Compound	System	Method	Remark	Solution energy (from the free gas, negative if bound) [eV]
low-k organosilicate glass (SiCOH) with a 1:1 CH3:Si ratio (Si22C22O33H66 supercell)	one Cl2 molecule, site of lowest insertion energy in one supercell, nearest atom of the unperturbed glass 2.2 Å from its center, tightest contact Cl–O 2.58 Å	PBE0-D3(BJ) on r²SCAN+rVV10 geometries	not checked against measurements; the glass is a bond-switching model; for the intact gas, which may also react with the glass	-0.33